Calculated properties

[r2SCAN+rVV10] amorphous SiO2 slab with an areal density of 4.1 OH per nm², etch step (*O)2SiF2 + HCl(g) + H2O(g) → (*O)SiClF2 + *OH + H2O(g) (HCl breaking the Si-O back bond, with H2O as the proton's relay; once the site has reacted with 1 HF), starting geometry around one Si atom: Si-F bonds of 1.57 and 1.58 Å, Si-O bonds of 1.59 and 1.61 Å, in a cell of 1.45 nm² (remark: one patch of a glass that a learned potential made; one site of one small amorphous model; the surface is metastable, as it has a lower form): Si-Cl separation at the saddle point (bond formed in the reaction) = 2.18 Å, O-H distance at the transition state (a bond that the reaction forms, shorter of two) = 0.96 Å, O-H distance at the transition state (a bond that the reaction forms, longer of two) = 1.11 Å, Cl-H separation at the saddle point (bond broken in the reaction) = 2.98 Å, O-H separation at the saddle point (bond broken in the reaction) = 1.34 Å, Si-O separation at the saddle point (bond broken in the reaction) = 1.82 Å